Computed values

1. Fm-3m Al(100) on Cmcm Sr3Sn2O7(100): r²SCAN+rVV10 (remark: this method failed a lab check: work of separation) separation work 1.08 J/m2
2. I-43d Bi4Ge3O12(100) on P63mc CdSe(11-20): r²SCAN+rVV10 with HSE06 band edges E_v(film) - E_v(substrate) -1.78 eV, E_c(film) - E_c(substrate) 1.34 eV